First-principles data

- ZnInGaO₄ (space group R3m), La substitutional on Ga (LaGa), ordered approximant, 1×10²⁶ neutral defects/m³: PBEsol (partly with r²SCAN force constants) + T-matrix and Boltzmann transport (remark: the same calculation in r2SCAN missed its lab check; the real, disordered material conducts heat much less well) κ_ph(300 K) along c 13.6 W m⁻¹ K⁻¹
- wurtzite AlN, Mo substitutional on Al (MoAl), defect conc. 1E20/cm3, q = -1, 4 unpaired e⁻, excl. free-carrier scattering: r²SCAN + T-matrix and Boltzmann transport (remark: this method missed its lab check on dopants that give free carriers; the defect's scattering is probably a little low; leaves out scattering by the defect's spin or reorientation; rough, as an atom is too loosely held to be harmonic) phonon thermal conductivity normal to the c-axis at 300 K 100 W m⁻¹ K⁻¹, κ_ph(300 K) along c 110 W m⁻¹ K⁻¹